* BeSe in P4$_2$/mnm: r2SCAN meta-GGA (remark: doubtful: two programs disagree under PBEsol) mean linear thermal expansion coefficient at 300 K 6.476 10⁻⁶/K, mean Grüneisen parameter at 300 K 0.772
* Ca$_2$PdO$_4$ in Cmmm: HSE06 hybrid DFT density 4.189 g/cm³, mean distance to the nearest neighbour 2.117 Å, lattice constant a 6.803 Å, lattice constant b 9.182 Å, lattice constant c 3.181 Å, mean distance from the Ca site to its 6 nearest neighbours 2.341 Å
* ZnAlInTiO6 in R3: LDA+U transverse speed of sound in a polycrystal 3.564 km/s, elastic Debye temperature 550.2 K
* TiNbMo$_3$Al in Amm2: HSE06 hybrid DFT theoretical band gap 0.0 eV
* ordered ZrS$_{1.75}$Te$_{0.25}$ in R3m: PET-OMat-S (machine-learned potential) (remark: without LO-TO splitting) highest zone-center phonon frequency 315 cm-1
* Mn$_3$Pt in P6$_3$/mmc: HSE12s (remark: doubtful: a missing or small moment may come from starting with too little spin, or none; without LO-TO splitting) highest zone-center phonon frequency 341 cm-1
* Hg$_2$B in P$\bar{3}$m1: DFT-LDA formation energy 0.4 eV/atom
* In2Ga4NP4As in P1, +1% biaxial strain in the (100) plane, other dimensions held: PET-OMAD-S+D3(BJ) (machine-learned potential) energy relative to the unstrained cell 2.342 meV/atom, mean in-plane stress, positive in tension 1.858 GPa